DFT results

ordered Mo0.5W0.5S3 in #12; PET-MAD-S 1.6 (machine-learned potential); shear modulus (Hill average): 56.65 GPa; Young's modulus (Hill average): 140.6 GPa; highest zone-centre vibration of the computed cell: 477.8 cm⁻¹; Poisson's ratio (Hill average): 0.241; longitudinal speed of sound in a polycrystal: 5.675 km/s; transverse speed of sound in a polycrystal: 3.314 km/s